First-principles data

extra O atom at an interstitial site near the amorphous HfO2/amorphous SiO2 interface, 5.0 Å from interface 1 on the a-SiO2 side, q = 0: 1 O + 1 Si neighbours, q = -2: 2 Si neighbours / r2SCAN (remark: one site in one model; shallow levels aren't counted) / thermodynamically stable charge state with E_F at the valence band maximum of amorphous HfO2 0.00 e / defect charge state with the Fermi level at the conduction band edge of amorphous HfO2 -2 e
near-interface oxygen vacancy in a-HfO2/a-Al2O3, distance to interface 1 = 1.9 Å, in a-Al2O3, Al coordination number 3 / HISS (remark: one site in one model; shallow levels aren't counted; a lower structure may be missing) / thermodynamically stable charge state with E_F at the valence band maximum of amorphous HfO2 2 e / defect charge state with the Fermi level at the conduction band edge of amorphous HfO2 0.00 e